{"formula": "clean (100) surface of Si₀.₅Ge₀.₅ with a p(2×2) arrangement of buckled dimers", "case": "one impact of a neutral 50 eV Ar atom, incident at 55° from the normal, on a line that passes 0.66 Å from Si 3.0 Å below the top and 1.91 Å from Si 1.8 Å below the top, slab at 0 K", "xc": "PBEsol on r²SCAN geometries", "remark": "not checked against measurements; not converged with the k-mesh; one trajectory, not a mean", "lasting energy change (of the relaxed slab and whatever left it, at rest, over the untouched slab and the free projectile) [eV]": 7.28}
{"formula": "C", "sg": "Fd-3m", "case": "Mg on C's site next to Sn on C's site, charge +1, spin 1/2, about Cs symmetry, nucleus: C with 3 C at 1.50 to 1.52 Å and 1 Sn at 1.99 Å, with the most spin, mean of 2 alike", "xc": "PBEsol on HSE06 geometries", "isotropic ¹³C hyperfine coupling a [MHz]": 18.5, "axial ¹³C hyperfine coupling b (A∥ = a + 2b) [MHz]": 16.6, "net spin on the atom (in its Voronoi cell) [electrons]": 0.136}
{"formula": "Ag substituting for one Ti atom 1.0 Å beneath the Si-terminated (021) surface of C49-TiSi₂", "case": "axes a < c < b, Ag relaxes off the site", "xc": "rev-vdW-DF2", "remark": "this method missed its lab check on pure metals; the real surface would probably be partly covered by its own adatoms", "substitution energy (Ag taken from solid Ag, Ti returned to solid Ti) [eV]": 2.45, "segregation energy (from the like site 4.5 Å deep, negative if this site is favored) [eV]": -1.68}
{"formula": "shorted metal-ferroelectric-metal structure of Pca2_1 ZrO₂(001) with N-terminated HfN(111) as top and bottom electrodes", "case": "8 cation planes thick, rock-salt HfN strained to fit the film, abrupt single-domain model, polarization counted from cubic fluorite", "xc": "r²SCAN+rVV10", "remark": "the same calculation in HSE06 missed its lab check; an electrode reconstructed", "electron barrier (interface that the polarization points away from) [eV]": 1.99, "electron barrier (interface that the polarization points toward) [eV]": 2.05, "hole barrier (interface that the polarization points away from) [eV]": 2.42, "hole barrier (interface that the polarization points toward) [eV]": 2.36}
{"formula": "reaction Al(C₂H₅)(CH₃)* → Al(CH₃)* + C₂H₅* on Al-terminated D0₂₃-ZrAl₃(110)", "xc": "r²SCAN+rVV10//rev-vdW-DF2", "remark": "the same calculation in rev-vdW-DF2 missed its lab check; the top lies below the separated reactants or products", "activation barrier from the adsorbed reactant [eV]": -0.08}
{"formula": "zinc blende gallium phosphide", "case": "antimony incorporated on the gallium sublattice (Sb_Ga), charge 0, atom: Ga with 4 P at 2.36 to 2.39 Å, 4.1 Å from the defect", "xc": "r²SCAN ΔSCF", "remark": "such values missed their lab check, which had only other elements; one k-point can split like atoms by about 0.3 eV", "core-level Ga 2p binding-energy shift (relative to the perfect crystal) [eV]": 0.12, "initial-state part of the Ga 2p shift (relative to the perfect crystal) [eV]": 0.12, "final-state (screening) part of the Ga 2p shift (relative to the perfect crystal) [eV]": 0.00}
{"formula": "a-Ga₂O₃", "case": "O atom (neighbours Ga at 1.84 Å (which has 4 O), Ga at 1.91 Å (4 O), Ga at 2.01 Å (3 O); 2.95 Å from the defect) at an O vacancy (charge 0; the missing O was bonded to 3 Ga; nearest metals Ga at 1.4 Å, Ga at 1.5 Å, Ga at 2.3 Å, Ga at 3.3 Å and Ga at 3.3 Å)", "xc": "r²SCAN ΔSCF", "remark": "not checked against measurements; a learned potential made the glass", "core-level O 1s binding-energy shift (relative to its element's mean in the defect-free film) [eV]": 0.41}
{"formula": "thermal ALD of NiSi on Ni/Si-terminated NiSi(010) (axes b < a < c) from Ni(EtCp)2, then Si2Cl6, then H2", "case": "doses: 10 Pa for 2 s then 100 Pa for 10 s then 100 Pa for 10 s, with 5 s purges", "xc": "a mean-field microkinetic model on optB88-vdW//rev-vdW-DF2 (worse than guessing on published processes)", "remark": "this model missed its lab check; growth from the precursor alone may be false; the model has no sink for the precursor's carbon, so any that stays limits growth; self-limited growth, off the film's composition, with solid C favoured; the precursor alone deposits more if its residues can form a compound; growth that counts as self-limited may still rise with the dose", "net Ni growth per cycle (400 °C) [atoms/nm²]": 4.8, "net Si growth per cycle (400 °C) [atoms/nm²]": 0.52}
{"formula": "diamond cubic silicon", "sg": "Fd3̄m", "case": "bismuth-carbon pair (Bi_Si–C_Si), net spin 1 μB at charge 0 and 0 μB at charge -1", "xc": "HISS", "remark": "such values missed their lab check", "emission width at 0 K (hole capture at charge -1) [eV]": 0.17}
{"formula": "H₃PO₄-promoted aqueous-phase hydrolysis of the Si-Ge linkage in the SiH(GeH₃)₂-GeH₃ cluster representing SiGe", "case": "3 further explicit waters, etchant at 1 mol/L, direct path with no adduct", "xc": "ωB97M-V/SMD//B3LYP-D4", "remark": "this method missed its lab check; ωB97M-V's barriers for Ge and SiGe are far above those from measured etch rates", "Gibbs energy barrier at 25 °C (largest rise from the reactants or any minimum reached first) [kJ/mol]": 132.7, "log10 of the Eyring rate per bond in s⁻¹ (25 °C, 1 mol/L of etchant)": -10.4, "log10 of the second-order Eyring rate constant per bond in L mol⁻¹ s⁻¹ (25 °C, dilute limit)": -10.4}
{"formula": "β-Si3N4(10-10) with 4.5 NH2 and 4.5 NH per nm²", "case": "etch step (*N)2SiF2 + HF(g) → (*N)SiF3 + *NH (HF breaking the Si-N back bond; once the site has reacted with 1 HF), 1.32 nm² cell", "xc": "transition-state theory on HSE06-D3(BJ)//r²SCAN+rVV10", "remark": "r2SCAN+rVV10 missed its lab check on barriers", "log10 of the rate of crossing the barrier in s⁻¹ (from the gas at 1 Torr, per free site, 250 °C)": -8.4, "log10 of the rate of crossing the barrier in s⁻¹ (from the gas at 1 Torr, per free site, 600 °C)": -4.1, "log10 of the rate constant of crossing the barrier in s⁻¹ (from the adsorbed state, 25 °C)": -20.8, "log10 of the rate constant of crossing the barrier in s⁻¹ (from the adsorbed state, 250 °C)": -6.7, "log10 of the rate constant of crossing the barrier in s⁻¹ (from the adsorbed state, 600 °C)": 0.8}
{"formula": "Be-Si co-doped h-BN-like GaN (12.5% Be, 12.5% Si of cation sites), constrained to be planar", "case": "stress-free, one quasi-random Ga36Be6Si6N48 cell", "xc": "DFT (r2SCAN)", "remark": "not checked against measurements", "lattice constant a [Å]": 3.211, "lattice constant c [Å]": 4.734}
{"formula": "clean AlN(112̄0) surface", "case": "reaction SiH2Cl2(g) → SiH2Cl* + Cl* (dissociative adsorption; SiH2Cl goes to the N atom and Cl to the Al atom) at two bonded surface atoms (bare Al and bare N), 1.07 nm² cell", "xc": "rev-vdW-DF2//r²SCAN+rVV10", "remark": "not checked against measurements", "adsorption energy before reaction (negative if bound) [eV]": -2.41, "reaction energy (from the separated reactants to the product) [eV]": -2.78}
{"formula": "In interstitial near the amorphous HfO₂/amorphous InGaZn₄O₇ interface", "case": "0.4 Å into the amorphous HfO2 from interface 1, bonded to 4 O at charge +3, bonded to 3 O at charge +1", "xc": "DFT (r2SCAN)", "remark": "one site in one model; includes a wider rearrangement of the stack; the defect moves or rebonds away from this site; not converged with the cell's size; its depth differs with its charge; the same calculation in HSE06 missed its lab check", "effective correlation energy U (charge +2) [eV]": -1.25}
{"formula": "theta-alumina", "sg": "C2/m", "case": "nitrogen-silicon pair (N_O–Si_Al), in its lowest form at each charge", "xc": "DFT (r2SCAN)", "remark": "not checked against measurements", "relaxation volume (charge +1, Fermi level at the valence band top) [Å³]": 0.3, "relaxation volume (charge +1, Fermi level at the conduction band bottom) [Å³]": 7.5}
{"formula": "antiparallel (AP) GaSe-type InS on ZrSe₂, stacked AbC AccA from bottom to top", "case": "sites lettered from the bottom, anions in capitals, strained to a common lattice", "xc": "HSE06 on r²SCAN+rVV10 geometries", "remark": "not checked against measurements", "theoretical band gap [eV]": 1.30}
{"formula": "α-cristobalite SiO2(101) with 4.9 single silanols per nm²", "case": "band of the O-H stretch of hydrogen-bonded OH bonded to Si (the lower in wavenumber of 2 such; one mode per cell) at the reacting site after the step Mg-O-H* + Hf(NMe2)4 → Mg-O-Hf(NMe2)3* + HNMe2 (earlier: MgCp2 binds at O-H and loses Cp as CpH, then H2O replaces the grafted group's Cp with OH, releasing CpH), 1.6 nm² cell", "xc": "DFT-PBEsol", "remark": "not checked against measurements; the product may have lower forms", "infrared intensity (per cell, field normal to the surface) [km/mol]": 1300}
{"formula": "cubic hafnium nitride", "sg": "Fm3̄m", "case": "freestanding 1.05-nm-diameter nanowire oriented along the [110] direction, 24 atoms per repeat, as Hf12N12, 300 K, current along the wire", "xc": "RPBE on rescaled r²SCAN geometries", "remark": "not checked against measurements", "ballistic conductance [G₀]": 4.29, "ballistic conductance per cross-sectional area [×10¹⁵ S/m²]": 0.378, "ratio to the bulk's ballistic conductance per area": 0.334, "ratio to the bulk's conductivity (at the same constant relaxation time)": 0.165, "share of the ballistic conductance in the majority spin channel [%]": 44}
{"formula": "SiO₂ on Si(001) under 1.5% biaxial tensile strain", "case": "O atom (bonded to 2 Si at 1.62 to 1.69 Å with an angle of 154°; 2.2 Å from the defect's centre; 1.9 Å into the Si from the interface) at a Si vacancy (charge -1; spin moment 1 μB; 2.1 Å into the Si from the interface) in a stack", "xc": "PBEsol ΔSCF on HSE06 geometries", "remark": "atoms' shifts narrowly missed their lab check; one small model of the interface; the mean of any spin-split line; atoms move off their sites; includes this model's interface dipole", "core-level O 1s binding-energy shift (relative to the mean line inside the amorphous SiO2 without the defect) [eV]": -2.27}
{"formula": "first intermediate in the aqueous cleavage of the Si-N bond of Si(NHSiH3)2(NH2)-NH2 (a cluster model of silicon nitride) by OH⁻ with N(CH3)4⁺", "case": "3 further explicit waters, etchant at 1 mol/L, its parts already together, associative path; at this point: adduct", "xc": "B3LYP-D4/C-PCM", "Si-N distance (bond to the leaving group) [Å]": 1.860, "Si-O distance (new bond) [Å]": 1.852, "angle between the new bond and the bond to the leaving group [degrees]": 177}
{"formula": "SiHCl₃(a) → SiHCl₂(a) + Cl(a) on Si-terminated Mo₃Si(110) predosed to a coverage of 14.8 F atoms/nm²", "case": "1.35 nm² cell", "xc": "harmonic transition-state theory on r²SCAN+rVV10//rev-vdW-DF2", "remark": "the same calculation in rev-vdW-DF2 missed its lab check on clean surfaces' barriers; the layer has a lower arrangement that the search missed; the barrier may be too high, as the path starts above the reactants' lowest state; the surface itself rearranges; counts from the reactant's rearranged layer; the top may be too high, as its layer is in a higher form than the reactant's; may include a further rebuilding of the surface; a lower path may have been missed", "log10 of the reaction probability per collision from the gas (300 °C, if the layer doesn't block it)": -31.4}
{"formula": "O adsorbed at 0.8 per nm² on Ge(100)-(2×1) with one Cl terminating each dimer atom", "case": "1.28 nm² cell", "xc": "r²SCAN+rVV10", "remark": "a rebuilt layer, which a real surface needn't reach", "mean Bader charge (added O bonded to 2 Ge) [e]": -1.24, "mean O-Ge bond length (added O bonded to 2 Ge) [Å]": 1.777}
{"formula": "the reaction TiCpCl3* → Ti(cyclo[CCHCHCHCH])Cl3* + H* on Al-terminated Al3Ti(110) precovered with 17.1 H per nm²", "case": "1.4 nm² cell", "xc": "rev-vdW-DF2", "remark": "this method missed its lab check on clean surfaces' barriers; the layer rearranges into a higher form than its reference, and a lower one may exist; the surface itself rearranges; the search may have missed a lower arrangement of the layer", "activation barrier from the adsorbed reactant [eV]": 1.22}
{"formula": "bare monoclinic HfO2(-111)", "case": "C atom (bonded to N and 2 C; one of 2 alike) of intact adsorbed benzotriazole, coverage 0.76 per nm²", "xc": "r²SCAN on r²SCAN+rVV10 geometries", "remark": "at best metastable, as a reacted form is lower", "Bader charge of C (ground state) [e]": 0.39, "Bader charge of C (with the core hole, counting its charge) [e]": -0.82, "adsorbate's gain of Bader electrons with the core hole (which overstates the charge transfer)": 0.16, "range of the initial-state C 1s shifts over the like atoms (highest less lowest) [eV]": 0.33}